First-principles data

PET-MAD-S 1.6+D3(BJ) (machine-learned potential) run on hexagonal La2O3, shear strain of +4.5% between the [1-100] and [0001] directions finished: energy relative to the unstrained structure = 5.851 meV per atom, shear stress = 2.616 GPa
SevenNet-l3i5 (machine-learned potential) run on MoRu6 in C2/m, biaxial ε_∥ = -2.4%, (001) plane finished: energy relative to the unstrained structure = 19.71 meV per atom, mean in-plane stress (negative in compression) = -9.595 GPa
DFT-r2SCAN run on LuScTa2O8 in P2, +0.75% biaxial strain in the (100) plane finished: energy relative to the unstrained structure = 0.652 meV per atom, mean in-plane stress (negative in compression) = 1.468 GPa
DFT-r2SCAN run on Na3AuTe2 in I4132, uniaxially strained by +3.6% along [111] finished: energy relative to the unstrained structure = 2.592 meV per atom, uniaxial normal stress (compression negative) = 0.850 GPa
PET-OMat-S (machine-learned potential) run on PtNiGe2 in Pm, biaxial ε_∥ = -2.4%, (100) plane finished: energy relative to the unstrained structure = 10.81 meV per atom, mean in-plane stress (negative in compression) = -4.707 GPa
DFT-PBEsol run on Sr2TaNO3 in Immm, biaxial ε_∥ = -1.5%, (001) plane finished: energy relative to the unstrained structure = 7.529 meV per atom, mean in-plane stress (negative in compression) = -5.436 GPa
SevenNet-0 (machine-learned potential) run on Pb6S2SeTe3 in C2/m, biaxial ε_∥ = +0.75%, (001) plane finished: energy relative to the unstrained structure = 0.520 meV per atom, mean in-plane stress (negative in compression) = 0.354 GPa
PET-OMat-S (machine-learned potential) run on WMoIrCu in Pmm2, uniaxially strained by +2% along [010] finished: energy relative to the unstrained structure = 6.435 meV per atom, uniaxial normal stress (compression negative) = 6.931 GPa
PBEsol+D3(BJ) run on InN in F-43m, shear strain of +6.75% between the [110] and [001] directions finished: energy relative to the unstrained structure = 16.16 meV per atom, shear stress = 4.942 GPa
PET-MAD-S 1.6 (machine-learned potential) run on Sr2AuZn in P21/m, -1.5% biaxial strain in the (001) plane finished: energy relative to the unstrained structure = 2.100 meV per atom, mean in-plane stress (negative in compression) = -0.625 GPa
BEEF-vdW run on Cu2TiSeTe2 in Cmc21, uniaxially strained by -0.5% along [010] finished: energy relative to the unstrained structure = 0.133 meV per atom, uniaxial normal stress (compression negative) = -0.348 GPa
PET-OMAD-S (machine-learned potential) run on Ruddlesden-Popper Sr2SnO4 in I4/mmm, uniaxially strained by -3% along [110] finished: energy relative to the unstrained structure = 6.298 meV per atom, uniaxial normal stress (compression negative) = -4.613 GPa
rev-vdW-DF2 run on CuInBr4 in C2/m, biaxial ε_∥ = +1.2%, (100) plane finished: energy relative to the unstrained structure = 1.436 meV per atom, mean in-plane stress (negative in compression) = 0.757 GPa
MEAM (force field) run on Fe3Ni5 in R-3m, biaxial ε_∥ = -0.8%, (0001) plane finished: energy relative to the unstrained structure = 1.688 meV per atom, mean in-plane stress (negative in compression) = -3.053 GPa
MEAM (force field) run on TiCo7 in P-6m2, +1.5% biaxial strain in the (0001) plane, other dimensions held finished: energy relative to the unstrained structure = 6.960 meV per atom, mean in-plane stress (negative in compression) = 6.274 GPa
BEEF-vdW run on Sb4S3 in R-3m, biaxial ε_∥ = -1%, (0001) plane finished: energy relative to the unstrained structure = 1.081 meV per atom, mean in-plane stress (negative in compression) = -0.608 GPa
MACE-MPA-0 (machine-learned potential) run on RhCo2Ni in Pmm2, biaxial ε_∥ = +0.75%, (001) plane finished: energy relative to the unstrained structure = 1.557 meV per atom, mean in-plane stress (negative in compression) = 2.750 GPa
rVV10 run on C14H18Ag2Cl4N2 in C2/m, (001)-plane biaxial strain: +3%, cell clamped out of plane finished: energy relative to the unstrained structure = 1.895 meV per atom, mean in-plane stress (negative in compression) = 0.800 GPa
DFT-PBEsol run on 2H-ScCuO2 in P63/mmc, +1.5% uniaxial strain along [0001], other dimensions held finished: energy relative to the unstrained structure = 3.133 meV per atom, uniaxial normal stress (compression negative) = 5.654 GPa
MACE-MPA-0 (machine-learned potential) run on Ru2NiCuAl2 in P4mm, +1% axial strain along [100] at fixed cross-section finished: energy relative to the unstrained structure = 1.032 meV per atom, uniaxial normal stress (compression negative) = 2.520 GPa
DFT-PBEsol run on Cs2Hg2Br2I3Cl in Pm, uniaxially strained by -1.6% along [001] finished: energy relative to the unstrained structure = 0.229 meV per atom, uniaxial normal stress (compression negative) = -0.084 GPa
GFN1-xTB (tight binding) run on Ge3Sn8C in P3m1, biaxial ε_∥ = +1.5%, (0001) plane (remark: doubtful: it relaxed to a cell whose proportions differ from the given one's by over 8%) finished: energy relative to the unstrained structure = 3.707 meV per atom, mean in-plane stress (negative in compression) = 1.375 GPa
vdW-DF-C09 run on ZnNbF6 in Fm-3m, -1.5% biaxial strain in the (001) plane finished: energy relative to the unstrained structure = 6.165 meV per atom, mean in-plane stress (negative in compression) = -4.274 GPa
DFT-PBEsol run on Hg6ZnCd5Se4Te8 in Fmm2, shear strain of +1.2% between the [100] and [010] directions finished: energy relative to the unstrained structure = 0.108 meV per atom, shear stress = 0.098 GPa